Simulation summary

r²SCAN predicts that an O atom (bonded to 4 Zn; 3.72 Å from the defect) at an O vacancy holding one H (charge +1; as H on metal; the missing O was bonded to 1 In and 3 Zn; nearest metals Zn at 1.9 Å, In at 1.9 Å, Zn at 2.0 Å, Zn at 3.1 Å and Zn at 3.2 Å) in low-density a-InGaZnO4 (ρ = 4.75 g/cm³) (remark: not checked against measurements; a learned potential made the glass; without the cell's charged background, about 0.2 eV higher per unit of positive charge; with the core hole its sign may differ) has an O 1s binding energy shift in the initial-state approximation, relative to the O mean in the pristine film of 0.12 eV and a ΔE_B(O 1s, initial state) with respect to the same site in the defect-free cell of 0.10 eV.

r2SCAN+rVV10 gives the reaction Si-H* + Hf(NEtMe)4 → Si-Hf(NEtMe)3* + HNEtMe (ligand exchange on a hydrogen-ended surface) on Si(111), with one H on each top Si atom (in-plane supercell area 1.15 nm²) (remark: crowded by its periodic images) a ΔE_ZPE of the intrinsic activation barrier (adsorbed state → TS) of -0.04 eV and a zero-point vibrational energy (ZPVE) correction to the TS energy, relative to the separated reactants of -0.03 eV.

r²SCAN gives a defect pair of a boron substitutional on silicon and copper at an interstitial site in alpha-quartz silicon(IV) oxide (P3_221) (energetically preferred configuration in each charge state) (remark: the supercell may bias an open shell's anisotropy; not checked against measurements) a lowest principal elastic dipole moment at charge +1 and E_F = E_v (positive sign: defect expands the lattice) of -5.9 eV, a middle principal elastic dipole moment at charge +1, Fermi level at VBM (sign convention: positive expands the crystal) of -2.4 eV and a maximum eigenvalue of the elastic dipole tensor P_ij for q = +1 and E_F = E_VBM (positive = expansive) of 1.6 eV.

r2SCAN+rVV10 on rescaled PBEsol geometries gives 15-atom triangular ruthenium adislands on the (0001) face of Ru (elemental ruthenium) (P6_3/mmc) (unreconstructed, monolayer-high, unfaulted stacking, 6×6 supercell, one with A-type edges (square microfacets) and the other with B-type edges (triangular microfacets)) (remark: not checked against measurements; includes the corners and the periodic images) an E(A-step island) − E(B-step island) of 1853 meV and an energy of the A-step island relative to the B-step island, per interatomic spacing along the perimeter of 112.8 meV.

r2SCAN+rVV10 predicts that an unsupported 8-cation-layer HfO2 (001) slab cleaved from the monoclinic P21/c phase (unpassivated) (remark: this method missed its lab check) has an expansion (+) or contraction (−) of the 1–2 cation layer spacing relative to bulk (numbering starts at the outermost layer, both faces averaged) of 1.4 %, an expansion (+) or contraction (−) of the 2–3 cation layer spacing relative to bulk (numbering starts at the outermost layer, both faces averaged) of 1.0 %, an expansion (+) or contraction (−) of the 3–4 cation layer spacing relative to bulk (numbering starts at the outermost layer, both faces averaged) of 0.6 % and an expansion (+) or contraction (−) of the 4–5 cation layer spacing relative to bulk (numbering starts at the outermost layer, both faces averaged) of 0.4 %.